Q: What does transition-state theory on HSE06-D3(BJ)//r2SCAN+rVV10 give for tricarbonyl(trimethylenemethane)ruthenium adsorbed on a full inhibitor layer of butyl(dimethylamino)dimethylsilane (bound by SiMe2(nBu)(NMe2) + H* → SiC6H15* + C2H7N; 2.1 per nm²), less one molecule per cell, on amorphous SiO2 with 4.1 OH per 100 Å² of surface (1.45 nm² periodic slab model) (remark: not checked against measurements; one patch of a glass that a learned potential made; the slab has a lower form; with estimated vibrations)?
A: The Arrhenius desorption activation energy of the intact molecule at 250 °C is 0.61 eV, the common logarithm of k_des in s⁻¹ for the molecularly adsorbed species leaving intact at 150 °C is 10.2, the common logarithm of k_des in s⁻¹ for the molecularly adsorbed species leaving intact at 250 °C is 11.6 and the common logarithm of k_des in s⁻¹ for the molecularly adsorbed species leaving intact at 350 °C is 12.6.